First-principles data

AlGaNbTi [Pmmm], biaxially strained by -2% in the (100) plane | PBEsol | average volume per atom: 16 Å³ per atom
In4Mn [Im-3m] | PET-OMat-S (machine-learned potential) | average volume per atom: 24 Å³ per atom